Simulation summary

We ran DFT (r2SCAN) on the (101̄0) face of hexagonal HfAuGa (space group P6̄m2) (terminated by half a plane of Au, with Ga beneath and, on the other side, terminated by half a plane of Au, with Hf beneath) and found that its average surface energy of the two slab faces is 1.88 J/m² and its tensile surface stress averaged over both faces and all in-plane directions is 2.8 N/m.
When the (001) face of triclinic Ge₅Si₁₁ (space group P1) (Ge-terminated, with Si, Ge and Ge beneath) is calculated with DFT (r2SCAN), the electron work function is 4.5 eV.
When substitutional N on the S site in trigonal BaCu₂GeS₄ (space group P3₁21) (Wyck. 6c, x/a = 0.09, y/b = 0.76, z/c = 0.5) is calculated with hybrid DFT (HSE06), the (−/0) defect level above the top of the valence band is 0.60 eV and the (−/0) defect level below the bottom of the conduction band is 1.78 eV.
We ran DFT (r2SCAN) on the (100) face of half-Heusler ScNiSb (space group F4̄3m) (ScSb-terminated, with Ni beneath, from the bulk band edges) and found that its ionization energy is 3.7 eV.
We ran r2SCAN+rVV10 on the (011̄20) face of rhombohedral CdGa₄Sb₄S (space group R3m) (terminated by half a plane of CdS, with Ga₄Sb₄ beneath, from the bulk band edges) and found that its ionization energy is 4.7 eV.
When interstitial H in monoclinic Ba₂CaAl₂P₄ (space group C2/m) (at the chemical potential limit most favorable to the defect) is calculated with r2SCAN+rVV10 with HSE06 band edges, the E_f(q = +1, EF = E_VBM) is 0.40 eV and the E_f(q = -1, EF = E_VBM) is 2.09 eV.
When a substitutional Be atom in α-germanium (at the chemical potential limit most favorable to the defect) is calculated with r2SCAN with HSE06 band edges (remark: further charges may be stable), the E_f(q = 0, EF = E_VBM) is 1.24 eV, the E_f(q = -1, EF = E_VBM) is 1.25 eV and the E_f(q = -2, EF = E_VBM) is 1.30 eV.
When the (101̄0) face of trigonal CaIr₂P₂ (space group P3₂21) (terminated by half a plane of P, with Ca beneath and, on the other side, terminated by half a plane of P, with P and Ir beneath) is calculated with DFT (r2SCAN), the average surface energy of the two slab faces is 1.44 J/m² and the tensile surface stress averaged over both faces and all in-plane directions is 1.5 N/m.